First-principles data

Compound; Symmetry; Theory; Mean distance from Cs to its 8 nearest neighbours [Å]; Mean distance from Rb to its 8 nearest neighbours [Å]
Cs3RbGa4S8; C2, no. 5; r²SCAN; 3.702; 3.667